Calculated properties

BiMn6O8(PO4) (F-43m, No. 216) / r2SCAN+U / sizes of spin moments (with spin-orbit coupling, Mn) 3.73 μB / net spin moment (with spin-orbit coupling) 25.99 μB per formula unit
CoTe (P63/mmc) / DFT-r2SCAN / sizes of spin moments (with spin-orbit coupling, Co) 1.53 μB
MoCrRuPt (Pmmm, No. 47) / DFT-r2SCAN / sizes of spin moments (with spin-orbit coupling, Mo) 0.64 μB / sizes of spin moments (with spin-orbit coupling, Cr) 2.46 μB / sizes of spin moments (with spin-orbit coupling, Ru) 0.17 μB / net spin moment (with spin-orbit coupling) 1.65 μB per formula unit
TiMnIr6 (P4/mmm, No. 123) / DFT-r2SCAN / sizes of spin moments (with spin-orbit coupling, Mn) 3.50 μB
NaNp2F8 (P-1) / r2SCAN+U / sizes of spin moments (with spin-orbit coupling, Np) 2.93 μB / net spin moment (with spin-orbit coupling) 6.75 μB per formula unit
MnGaSn (I4/mmm) / DFT-r2SCAN / sizes of spin moments (with spin-orbit coupling, Mn) 3.62 μB
MoCrCoIr (Pmmm, No. 47) / DFT-r2SCAN / sizes of spin moments (with spin-orbit coupling, Mo) 0.49 μB / sizes of spin moments (with spin-orbit coupling, Cr) 2.30 μB / sizes of spin moments (with spin-orbit coupling, Co) 1.33 μB / net spin moment (with spin-orbit coupling) 0.59 μB per formula unit
Zr6IrCu5 (Cmmm, No. 65) / DFT-r2SCAN / sizes of spin moments (with spin-orbit coupling, Zr) 0.14 μB / net spin moment (with spin-orbit coupling) 1.65 μB per formula unit
SrPbMn2Cl8 (I-4m2) / r2SCAN+U+rVV10 / sizes of spin moments (with spin-orbit coupling, Mn) 4.32 μB
FrCrF4 (P-62m) / r2SCAN+U / sizes of spin moments (with spin-orbit coupling, Cr) 2.35 μB
TlSr2PuBr8 (P2/m) / r2SCAN+rVV10 / sizes of spin moments (with spin-orbit coupling, Pu) 4.64 μB / net spin moment (with spin-orbit coupling) 4.86 μB per formula unit
InUBr6 (R-3) / r2SCAN+U / sizes of spin moments (with spin-orbit coupling, U) 1.19 μB
Ti10VBi5 (I422, No. 97) / DFT-r2SCAN / sizes of spin moments (with spin-orbit coupling, V) 1.53 μB
K2InNpBr8 (P2/m, No. 10) / r2SCAN+rVV10 / sizes of spin moments (with spin-orbit coupling, Np) 3.60 μB / net spin moment (with spin-orbit coupling) 3.88 μB per formula unit
SrCuTeO5 (C2/c, No. 15) / DFT-r2SCAN / sizes of spin moments (with spin-orbit coupling, Cu) 0.65 μB
Sr2NpPuN4 (P2/m, No. 10) / DFT-r2SCAN / sizes of spin moments (with spin-orbit coupling, Np) 2.45 μB / sizes of spin moments (with spin-orbit coupling, Pu) 3.66 μB / sizes of spin moments (with spin-orbit coupling, N) 0.13 μB / net spin moment (with spin-orbit coupling) 6.71 μB per formula unit